{"formula": "(110) chalcopyrite zinc silicon arsenide surface", "case": "slab: large", "xc": "the study of adsorption in HSE06 (starting from r²SCAN's structures)", "E_ads of CO (HSE06) [eV]": -0.36}
{"formula": "CuGa3P2S2", "sg": "P-4m2", "case": "(001) surface, slab: large", "xc": "the study of adsorption in HSE06 (starting from r²SCAN's structures)", "E_ads of CO (HSE06) [eV]": -0.49}
{"formula": "perovskite SrHfS3", "sg": "Pnma", "case": "(100) surface, slab: large", "xc": "the study of adsorption in HSE06 (starting from r²SCAN+rVV10's structures)", "E_ads of CO (HSE06) [eV]": -0.54}
{"formula": "(001) Ag5Al3F14 surface", "sg": "No. 128", "case": "slab: large", "xc": "the study of adsorption in HSE06 (starting from r²SCAN+D4's structures)", "E_ads of CO (HSE06) [eV]": -0.69}
{"formula": "(100) cadmium germanium nitride surface", "sg": "No. 33", "case": "slab: large", "xc": "the study of adsorption in HSE06 (starting from r²SCAN's structures)", "E_ads of CO (HSE06) [eV]": -1.28}
{"formula": "(100) manganese tantalate surface", "sg": "No. 136", "case": "slab: large", "xc": "the study of adsorption in HSE06 (starting from r²SCAN's structures)", "E_ads of CO (HSE06) [eV]": -0.40}
{"formula": "(11-20) AlAsSeZn surface", "sg": "No. 160", "case": "slab: large", "xc": "the study of adsorption in HSE06 (starting from r²SCAN's structures)", "E_ads of CO (HSE06) [eV]": -0.47}
{"formula": "(11-20) ordered ZnTe0.5Se0.5 surface", "sg": "No. 160", "xc": "the study of adsorption in HSE06 (starting from r²SCAN's structures)", "E_ads of CO (HSE06) [eV]": -0.20}
{"formula": "(110) AgCuO6Ta2 surface", "sg": "No. 12", "case": "slab: large", "xc": "the study of adsorption in HSE06 (starting from r²SCAN's structures)", "E_ads of CO (HSE06) [eV]": -0.27}
{"formula": "(101) stannite-type CuGaS4Zn2 surface", "case": "slab: large", "xc": "the study of adsorption in HSE06 (starting from r²SCAN's structures)", "E_ads of CO (HSE06) [eV]": -0.63}
{"formula": "(20-1) AgNaNi2O8V2 surface", "sg": "No. 11", "xc": "the study of adsorption in HSE06 (starting from r²SCAN+rVV10's structures)", "E_ads of CO (HSE06) [eV]": -0.42}
{"formula": "(001) Ag2AlF6Na surface", "sg": "No. 14", "case": "slab: large", "xc": "the study of adsorption in HSE06 (starting from r²SCAN+rVV10's structures)", "E_ads of CO (HSE06) [eV]": -0.61}
{"formula": "(21-30) 2H-Ge0.5Si0.5 surface", "case": "slab: large", "xc": "the study of adsorption in HSE06 (starting from r²SCAN's structures)", "E_ads of CO (HSE06) [eV]": -0.61}
{"formula": "(001) CuIn3Na4S12Sc2Zr surface", "sg": "No. 12", "case": "slab: large", "xc": "the study of adsorption in HSE06 (starting from r²SCAN+rVV10's structures)", "E_ads of CO (HSE06) [eV]": -0.81}
{"formula": "(110) chalcopyrite copper indium telluride surface", "xc": "the study of adsorption in HSE06 (starting from r²SCAN's structures)", "E_ads of CO (HSE06) [eV]": -0.45}
{"formula": "LiCuHf2N2Se2", "sg": "P2/m", "case": "(10-1) surface, slab: large", "xc": "the study of adsorption in HSE06 (starting from r²SCAN's structures)", "E_ads of CO (HSE06) [eV]": -0.43}
{"formula": "(10-10) I6Li2Th surface", "sg": "No. 162", "case": "slab: large", "xc": "the study of adsorption in HSE06 (starting from r²SCAN+rVV10's structures)", "E_ads of CO (HSE06) [eV]": -0.27}
{"formula": "(100) AlCuS4Zn2 surface", "sg": "No. 82", "case": "slab: large", "xc": "the study of adsorption in HSE06 (starting from r²SCAN's structures)", "E_ads of CO (HSE06) [eV]": -0.95}
{"formula": "(100) Ba3O13Sn4Sr2 surface", "sg": "No. 63", "case": "slab: large", "xc": "the study of adsorption in HSE06 (starting from r²SCAN+rVV10's structures)", "E_ads of CO (HSE06) [eV]": -0.64}
{"formula": "(100) GeP3Sc4 surface", "sg": "No. 221", "xc": "the study of adsorption in HSE06 (starting from r²SCAN's structures)", "remark": "on one of two sides that nearly tie", "E_ads of CO (HSE06) [eV]": -0.62, "difference in adsorption energy (H minus CO) at the HSE06 level [eV]": 0.11}
{"formula": "(110) chalcopyrite As2BeSi surface", "case": "slab: large", "xc": "the study of adsorption in HSE06 (starting from r²SCAN's structures)", "E_ads of CO (HSE06) [eV]": -0.71}
{"formula": "CoSiN2", "sg": "Pna21", "case": "(100) surface, slab: large", "xc": "the study of adsorption in HSE06 (starting from r²SCAN+rVV10's structures)", "E_ads of CO (HSE06) [eV]": -0.80}
{"formula": "(101) Ag2Ga2SeTe3 surface", "sg": "No. 5", "xc": "the study of adsorption in HSE06 (starting from r²SCAN+rVV10's structures)", "E_ads of CO (HSE06) [eV]": -0.17}
{"formula": "(100) spinel manganese gallate surface", "case": "slab: large", "xc": "the study of adsorption in HSE06 (starting from r²SCAN's structures)", "E_ads of CO (HSE06) [eV]": -0.45}